DFT results

r²SCAN+D3(BJ) gives triclinic Cu3Nb2O8 (space group P-1, no. 2) (remark: not the ground state) a total magnetic moment per atom of 0.23 μ_B/atom.